DFT results

Cl6 Cs1 In1 Li1 Rb1 in F4̄3m
functional: DFT (PBEsol)
remark: doubtful: the cell and its end members may not have kept one structure
excess enthalpy over a mechanical mixture of Fm3̄m Rb₂LiInCl₆ and Fm3̄m Cs₂LiInCl₆: 0.777 meV atom⁻¹